Simulation summary

crystal, theory, remark, total dielectric constant (electronic + ionic)
"a-TiO2-HfO2-SiO2 (31 mol% HfO2 and 30 mol% SiO2, balance TiO2)", r2SCAN, a learned potential made the glass, 13.8
a-PbO-HfO2-Al2O3 (molar ratio 52.3:34.1:13.6), r2SCAN, a learned potential made the glass, 18.2
a-SnO2-WO3-Ga2O3 (molar ratio 82.3:13.5:4.2), r2SCAN, a learned potential made the glass, 13.3
a-SiO2-K2O (molar ratio 85.7:14.3), r2SCAN, a learned potential made the glass, 5.08
a-Si0.7B0.16Mg0.14O1.25N0.35, r2SCAN, a learned potential made the glass, 5.53
amorphous ZrO2-doped SiO2 (23 mol% ZrO2), r2SCAN, a learned potential made the glass, 5.91
a-SnO2-Ga2O3 (molar ratio 85.1:14.9), r2SCAN, a learned potential made the glass, 13.5
a-Al0.45Si0.39B0.16O0.78N0.61, r2SCAN, a learned potential made the glass, 7.56